crystal	symmetry	method	volume [Å³ per atom]
KCuS2	C2/c	r2SCAN	27.0
Na2TiWO6	P31c	HSE06	12.4
Mo7Mn	Im-3m	r2SCAN	15.3
BaPb3Cl8	I4/mmm	r2SCAN+rVV10	29.1